Calculated properties

1. Cu6TiNbTe8 [P-4m2]: r²SCAN+rVV10 modulus of rigidity 19.4 GPa, Young's modulus (Y) 49.1 GPa, Poisson's ratio 0.27, theoretical density 6.28 g/cm3, bulk modulus −V(∂P/∂V) 35.1 GPa, universal elastic anisotropy index 0.01
2. TiTaSe4 [P2/m]: r²SCAN+rVV10 modulus of rigidity 29.1 GPa, Young's modulus (Y) 70.6 GPa, Poisson's ratio 0.21, theoretical density 6.81 g/cm3, bulk modulus −V(∂P/∂V) 34.1 GPa, universal elastic anisotropy index 3.1